TS3 structure on the Ga–As cleavage pathway of Ga(OH)2(H2O)-AsH2 (a molecular model of GaAs) reacting with H3PO4 in water, 1 further explicit water, etchant at 1 mol/L, a path on which the metal first binds the new group; at this point: Ga-As breaks by B3LYP-D4/C-PCM -> Ga-As distance (bond to the leaving group) 3.036 Å, magnitude of the imaginary frequency 48 cm-1
amorphous InGaZnO4 of low density (5.53 g/cm³), O atom (bonded to 2 In, 1 Ga and 1 Zn; 3.81 Å from the defect) at an O vacancy holding one H (charge -1; as H on metal; the missing O was bonded to 3 In and 1 Ga; nearest metals Zn at 1.4 Å, In at 1.8 Å, In at 2.3 Å, Ga at 3.0 Å and Ga at 3.5 Å) by HSE06 on r2SCAN geometries (remark: such values missed their lab check; a learned potential made the glass; metals trap two of the electrons, and in HSE06 such forms are almost never as stable as charge +1; includes a lasting rearrangement of the glass) -> quadrupole coupling C_Q of ¹⁷O -1.96 MHz
HfSiO4 (I41/amd), vacancy of Hf next to a vacancy of O, charge -2 by DFT-r2SCAN -> Bader charge of O (mean over 2 atoms 3.2 Å from the defect's centre) -1.46 e, Bader charge of O (one atom 3.3 Å from the defect's centre) -1.49 e, Bader charge of Si (one atom 3.3 Å from the defect's centre) 3.19 e, Bader charge of O (mean over 3 atoms 3.4 Å from the defect's centre) -1.47 e, Bader charge of Si (one atom 3.4 Å from the defect's centre) 3.16 e, Bader charge of O (one atom 3.5 Å from the defect's centre) -1.52 e
a-Al2O3/a-InGaZnO4 stack, O atom (bonded to 1 Ga at 1.80 Å and 2 Zn at 1.98 to 2.00 Å; 3.3 Å from the defect's centre; 1.2 Å into the amorphous InGaZnO4 from the interface) at an O vacancy with added N (charge +3; spin moment 2 μB; 2.7 Å into the amorphous InGaZnO4 from the interface) in a stack by r2SCAN ΔSCF on HSE06 geometries (remark: atoms' shifts narrowly missed their lab check; one small model of the interface; the mean of any spin-split line; includes a wider rearrangement of the stack; atoms move off their sites) -> core-level O 1s binding-energy shift (relative to the same atom without the defect) 1.45 eV
Ge(GeH3)2(OH)-GeH3 + HO2⁻ reaction (aqueous Ge-Ge oxidation, cluster model of Ge), 3 further explicit waters, etchant at 1 mol/L, an alternative to the lowest path found, multistep oxidation by ωB97M-V/C-PCM//B3LYP-D4 (remark: this method missed its lab check; rough, as a constrained structure stands in for a saddle; ωB97M-V's barriers for Ge and SiGe are far above those from measured etch rates) -> Gibbs energy barrier at 25 °C (largest rise from the reactants or any minimum reached first) 72.5 kJ/mol
In-Ga-Zn oxide (amorphous, 2:1:1 metal atomic ratio), O atom (bonded to 2 In, 1 Ga and 1 Zn; 3.37 Å from the defect) at an O vacancy (charge 0; the missing O was bonded to 4 In; nearest metals In at 1.9 Å, In at 2.2 Å, In at 2.6 Å, In at 2.7 Å and Zn at 3.2 Å) by DFT-r2SCAN (remark: such values missed their lab check; a learned potential made the glass) -> quadrupole coupling C_Q of ¹⁷O 2.73 MHz, field-gradient asymmetry η 0.54
monoclinic hafnium oxide, Ni_Hf center, charge +2, spin 1, about C1 symmetry by DD-PBE0 on HSE06 geometries (remark: a lower, rearranged state exists) -> net spin on all the Hf atoms -0.05 electrons, net spin on all the Ni atoms -0.04 electrons, net spin on all the O atoms 2.09 electrons
In-Ga-Zn oxide (amorphous, 4:2:3 metal atomic ratio), O atom (bonded to 2 In and 1 Zn; 2.84 Å from the defect) at an O vacancy (charge 0; the missing O was bonded to 2 In and 2 Zn; nearest metals In at 1.7 Å, In at 2.2 Å, Zn at 2.2 Å, Zn at 2.6 Å and In at 3.4 Å) by DFT-r2SCAN (remark: not checked against measurements; a learned potential made the glass; with the core hole its sign may differ) -> initial-state O 1s binding-energy shift (relative to its element's mean in the defect-free film) -0.21 eV, initial-state O 1s binding-energy shift (relative to the same atom without the defect) 0.12 eV
Rh(CH2CHCH2)3 + (CH3)3CNH2 → Rh((CH3)3CNH)(CH2CHCH2)2 + CH3CHCH2 (protonolysis, gas phase) by ωB97X-D3(BJ) -> activation entropy at 298 K and 1 bar (from separated reactants, singlet path) -201.9 J/(mol K), zero-point contribution to the activation enthalpy (from separated reactants, singlet path) -4.9 kJ/mol
fcc Ir(221) with a flat, clean surface, primitive surface cell by LAK + Boltzmann transport (remark: the same calculation in r2SCAN missed its lab check) -> diffuseness 1 - p of electron scattering (share of drift momentum lost, 0 if specular) 0.737, added resistivity times thickness per surface of a thick film (averaged over current directions) 4.81 μΩ cm nm, added resistivity times thickness per surface of a thick film (current along [1-10]) 3.54 μΩ cm nm, added resistivity times thickness per surface of a thick film (current along [11-4]) 6.09 μΩ cm nm, diffuseness 1 - p of electron scattering (share of drift momentum lost, 0 if specular) (before relaxation) 0.714, added resistivity times thickness per surface of a thick film (if it were fully diffuse) 6.53 μΩ cm nm
interstitial H in non-crystalline In-Ga oxide of metal ratio In:Ga = 1:2, 180-atom sample no. 3, Fermi level at the conduction band minimum, against ½H2 by DFT-r2SCAN (remark: a learned potential made the glass; the activation energy is too high, to judge by measurements) -> lowest formation energy plus long-range migration barrier (charge +1) 0.23 eV
gas-phase reaction MoF5(OMe) → MoF5 + OMe by a collision-limit estimate on CCSD(T)//PBE0-D3(BJ) (remark: not checked against measurements) -> log10 of an upper bound on the high-pressure rate constant in s⁻¹ (200 °C) -10.3, log10 of an upper bound on the high-pressure rate constant in s⁻¹ (300 °C) -5.1, log10 of an upper bound on the high-pressure rate constant in s⁻¹ (400 °C) -1.5
bare Mo(110), ordered monolayer of the carboxylic acid C9H18O2 (R-COOH → RCOO* + ½ H2, R = octyl), 4.77 molecules per nm², 1 per cell by rev-vdW-DF2 (remark: a carboxylate has bent over, and binds through its carbon too) -> number of gauche bonds in the tails 0 per cell, mean number of bonds to the surface 6 per molecule, mean bond length from the molecule's O to the surface's Mo 2.17 Å, mean bond length from the molecule's C to the surface's Mo 2.46 Å
CH3OH adsorbate on RuAl(100), Al-terminated by rev-vdW-DF2 (remark: this method missed its lab check) -> adsorption energy (negative if bound) -0.77 eV, formation energy (against CH4(g), H2O(g) and H2(g)) 0.41 eV
Cl at an interstitial site in amorphous In-Ga-Zn oxide (In:Ga:Zn = 3:2:1 at. ratio), at a site where it rests at charge -1 as a chloride ion, with Cl bonded to Ga at 2.33 Å, In at 2.79 Å, Fermi level at the conduction band minimum, against ½Cl2 by DD-PBE0 (remark: a learned potential made the glass; not checked against measurements; one site in one model) -> formation energy (charge -1) -1.50 eV
gaseous TaF⁻, quartet, anion of: tantalum monofluoride by ωB97X-D3(BJ) -> Hirshfeld charge on the Ta atom -0.68 e, Hirshfeld charge on the F atom -0.32 e, Hirshfeld spin population on the Ta atom 2.96, Hirshfeld spin population on the F atom 0.04
wurtzite AlN with 12.5% Mg and 12.5% Ge on the cation sublattice, stress-free, one quasi-random Al36Mg6Ge6N48 cell by DFT-r2SCAN (remark: the same calculation in r2SCAN+rVV10 missed its lab check) -> electromechanical coupling kt² 5.9 %
3C-SiC (F-43m), Mn on Si's site, in its lowest form at each charge by DFT-HSE06 (remark: not checked against measurements) -> relaxation volume (charge +1, Fermi level at the valence band top) 1.2 Å³, relaxation volume (charge +1, Fermi level at the conduction band bottom) 0.8 Å³, slope of the formation energy with tensile biaxial strain in the (001) plane (charge +1, Fermi level at the valence band top) -23 meV/%, slope of the formation energy with tensile strain under uniaxial stress along [110] (charge +1, Fermi level at the valence band top) -12 meV/%
C (Fd-3m), Rh on C's site, charge +1, no free-carrier scattering, 1e20 defects/cm³, 300 K, relaxation-time approximation by HSE06 (partly with r2SCAN force constants) + T-matrix and Boltzmann transport (remark: the same calculation in r2SCAN missed its lab check on dopants that give free carriers; from a small supercell, whose images affect the defect strongly) -> phonon frequency (below which 50% of the heat is carried) 12 THz, phonon mean free path (below which 50% of the heat is carried) 180 nm
SrTiO3 in its perovskite form, (110) film at +3% biaxial strain, space group Cc by r2SCAN+rVV10 (remark: not checked against measurements) -> strain energy relative to the stress-free cell 97.5 meV per formula unit, mean in-plane stress (positive if tensile) 8.2 GPa
interstitial H near the interface of SiO2 on Si(111), 0.1 Å into the amorphous SiO2 from interface 2, bonded to 2 Si at charge +1, bonded to 1 Si at charge -1 by HISS (remark: one site in one model; a metastable level in HSE06; the same calculation in HSE06 missed its lab check) -> transition level above valence band of Si (+1/0) 1.13 eV, transition level above valence band of Si (0/-1) 1.18 eV
rutile SnO2 (P42/mnm), In on Sn's site next to interstitial H, charge 0, atom: O with 1 H at 0.98 Å, 2 Sn at 2.15 to 2.17 Å and 1 In at 2.29 Å, 1.0 Å from the defect by DFT-r2SCAN -> Bader charge of O (ground state) -1.32 e, change in the Bader charge of O (from the perfect crystal) -0.03 e
cubic boron nitride (F-43m), in tension along [110], other stresses relaxed by RPBE (remark: not checked against measurements; in r2SCAN an instability sets in before the peak) -> engineering tensile strain at the peak stress 20 %
an isolated pair of neutral N and Au atoms, lowest electronic state found, relative to the separate atoms by scalar-relativistic CCSD(T) (remark: not checked against measurements) -> interaction energy (0.5 Å apart) 858.7 eV, interaction energy (0.6 Å apart) 473.3 eV, interaction energy (0.7 Å apart) 265.5 eV, interaction energy (0.8 Å apart) 152.7 eV, interaction energy (0.9 Å apart) 89.86 eV, interaction energy (1 Å apart) 53.34 eV
zinc blende SiGe, Y_Si center, an ordered alloy, in its lowest form at each charge by DFT-r2SCAN (remark: not checked against measurements) -> relaxation volume (charge +1, Fermi level at the valence band top) 14.3 Å³, relaxation volume (charge +1, Fermi level at the conduction band bottom) 11.5 Å³, slope of the formation energy with tensile biaxial strain in the (001) plane (charge +1, Fermi level at the valence band top, minimum over orientations) -164 meV/%, slope of the formation energy with tensile biaxial strain in the (001) plane (charge +1, Fermi level at the valence band top, maximum over orientations) -64 meV/%, slope of the formation energy with tensile strain under uniaxial stress along [110] (charge +1, Fermi level at the valence band top, minimum over orientations) -107 meV/%, slope of the formation energy with tensile strain under uniaxial stress along [110] (charge +1, Fermi level at the valence band top, maximum over orientations) -31 meV/%
unsupported 5-cation-layer (111) slab cleaved from ferroelectric o-Hf0.5Zr0.5O2 (Pca21), polar axis c, Hf and Zr in alternate planes, with 1 × (O replaced by N on the positive face and H⁺ added on the negative face) per 45 Å² cell by PBEsol on r2SCAN+rVV10 geometries (remark: not checked against measurements) -> surface energy (mean of both faces, relative to the crystal and free NH3 and H2O at 0 K) 1.47 J/m2, energy relative to the bulk monoclinic (P21/c) phase and free NH3 and H2O at 0 K 470.9 meV per cation, energy of the crystal that it was cut from relative to the bulk monoclinic (P21/c) phase 55.2 meV per cation, energy change from the bare film (per pair of charges put on the faces, taking up NH3 and giving off H2O, negative if favorable) 0.664 eV
benzaldehyde adsorbed on TiN(111), with a full layer of O in the places of the next N, and H on one O in three, coverage 1.08 per nm², intact by rev-vdW-DF2 (remark: not checked against measurements; an idealized termination; a bond of the surface opens) -> adsorption energy (negative if bound) -0.68 eV
TaI2⁺ → TaI⁺ + I (gas phase) by ωB97M-V//ωB97X-D3(BJ) (remark: not checked against measurements; includes a large, rough spin-orbit shift) -> dissociation energy at 0 K 3.41 eV
In-Ga-Zn oxide (amorphous, 2:3:1 metal atomic ratio), Zn atom (bonded to 4 O; 3.46 Å from the defect) at an O vacancy holding two H (charge +2; as one H on metal and a hydroxyl; the missing O was bonded to 1 In and 2 Ga; nearest metals Ga at 2.0 Å, In at 2.0 Å, Ga at 2.5 Å, Zn at 3.5 Å and Ga at 3.5 Å) by LAK on r2SCAN geometries (remark: such values missed their lab check; a learned potential made the glass) -> quadrupole coupling C_Q of ⁶⁷Zn 24.6 MHz
gas-phase reaction Ru(EtCp)Et(CO)2 + SiH4 → Ru(EtCp)H(CO)2 + SiH3Et by CCSD(T)//PBE0-D3(BJ) (remark: not checked against measurements) -> reaction enthalpy at 298 K -56.3 kJ/mol
bond scission in a free ZnCl2(CO) molecule to form ZnCl2 and CO by CCSD(T)//ωB97X-D3(BJ) (remark: not checked against measurements) -> bond dissociation energy at 0 K 0.19 eV
Si(111) with a monolayer of H (one on each outermost Si atom), etch step H2O2(g) → H2O (near the surface, with no covalent bond to it) + O (on a further Si and a further H), with the surface's Si-H parted (the first reaction of H2O2 near the Si-Si back bond of (*Si)Si(OH)3; once the site has reacted with 2 H2O), 1.15 nm² cell by r2SCAN+rVV10 -> zero-point correction to the activation barrier (from the adsorbed state) -0.07 eV, zero-point correction to the transition-state energy (relative to the separated reactants) 0.01 eV, zero-point correction to the adsorption energy before reaction 0.08 eV, zero-point correction to the reaction energy (from the separated reactants to the product) 0.08 eV